Calculated properties

At the DFT-r2SCAN level, YNb3S6 (P63/mcm) shows an electron eff. mass (ab plane) of 0.61 mₑ and a m_e*[001] of 0.42 mₑ. According to DFT-r2SCAN, the titanium tin oxide Ti7Sn3O20 (Cmmm) has a m_e*[001] of 0.73 mₑ, an electron effective mass m_e* along the a direction of 1.2 mₑ and a m_e*[010] of 3.1 mₑ. At the r2SCAN+rVV10 level, YbBiBr6 (R3) shows an electron eff. mass (ab plane) of 47 mₑ and a m_e*[001] of 12 mₑ. According to DFT-r2SCAN, the silver bismuth titanium sulfide Ag3Bi3TiS8 (R-3m) has an electron eff. mass (ab plane) of 1.9 mₑ and a m_e*[001] of 2.9 mₑ.